Computed values

Q: What does r²SCAN give for MgB2F8 [C2/m] (remark: doubtful: it includes the strain energy of another functional's geometry)?
A: The heat of formation is -3.29 eV per atom.

Q: What does GGA-PBEsol give for Ti4Mo2CoNi [I4/mmm]?
A: The heat of formation is -0.27 eV per atom.

Q: What does HSE give for ordered GaP0.2As0.6Sb0.2 [Cm]?
A: The heat of formation is -0.41 eV per atom.

Task: estimate the HSE result for Be6NiZn [R-3m] (remark: doubtful: it includes the strain energy of another functional's geometry).
Answer: heat of formation -0.06 eV per atom

Task: estimate the r2SCAN+rVV10 result for Ag12Al5Ga [P-62m].
Answer: heat of formation -0.05 eV per atom

Task: estimate the PET-MAD-S 1.6 (machine-learned potential) result for Pd4AuSnAs2 [Immm].
Answer: heat of formation -0.28 eV per atom

As measured, NiB (Cmcm) has a formation enthalpy of -46.4 kJ/mol, or -0.24 eV/atom (orthorhombic, 298 K).
Task: estimate the GGA-PBEsol result for NiB [Cmcm].
Answer: heat of formation -0.30 eV per atom

Task: estimate the GGA-PBEsol result for HfZr5FeAs2 [Amm2].
Answer: heat of formation -0.73 eV per atom

Task: estimate the vdW-DF-C09 result for Sr4InAu3N4 [I4mm] (remark: doubtful: it includes the strain energy of another functional's geometry).
Answer: heat of formation -0.57 eV per atom

Task: estimate the vdW-DF-cx result for Ca2IrO4 [Cmmm].
Answer: heat of formation -2.38 eV per atom

Q: What does r2SCAN+SOC give for Mg2ZrIr3 [Cmmm]?
A: The heat of formation is -0.67 eV per atom.

Q: What does GGA-PBEsol give for Fe2CoRu5Ga8 [I4/mmm]?
A: The heat of formation is -0.26 eV per atom.

Task: estimate the PET-OMat-S (machine-learned potential) result for WPd8 [I4/mmm].
Answer: heat of formation -0.14 eV per atom

Q: What does rev-vdW-DF2 give for GaTeSiAs [P3m1]?
A: The heat of formation is -0.13 eV per atom.

As measured, GeBi2Te4 (R-3m) has a formation enthalpy of -149.8 kJ/mol (298 K, EMF).
Task: estimate the DFT-LDA result for GeBi2Te4 [I-4m2].
Answer: heat of formation -0.04 eV per atom

Task: estimate the DFT-LDA result for CuAlSe2 [P42/m] (remark: doubtful: it includes the strain energy of another functional's geometry).
Answer: heat of formation -0.45 eV per atom